First-principles data

| crystal | symmetry | theory | calculated least direct gap [eV] | calculated band gap with spin-orbit coupling [eV] | density [g/cm³] | energy above competing phases [meV/atom] |
|---|---|---|---|---|---|---|
| RbAl$_{2}$SbTe$_{2}$ | #115 | HSE06+D3 | 1.83 | 1.61 | 4.58 | 46 |